First-principles data

* As2 Cr1 (Pnnm), spin-parallel state: DFT (LDA) largest spin moment on one atom 1.782 μB
* Co3 Ni2 (R3̄m): DFT-r2SCAN net moment 1.39 μB/atom; vs measured: Co0.6Ni0.4 (alloy, Fm-3m): saturation moment per atom 1.33 μB
* Hg3ZnS2Te2 (P3m1): WC (remark: doubtful: it includes the strain energy of another functional's geometry) energy of formation -0.19 eV/atom
* C4 Mo1 W2 Zr1 (C2/m): MACE-MPA-0 (machine-learned potential) (remark: without LO-TO splitting) top optical phonon 627 cm-1